formula, symmetry, theory, remark, "E_mix (ref. Na₂HgSnSe₄ and Na₂HgSnS₄, both I4̄) [meV atom⁻¹]"
Na2HgSnSe3S, P1, DFT-HSE06, doubtful: it includes the strain energy of another functional's geometry, 1.237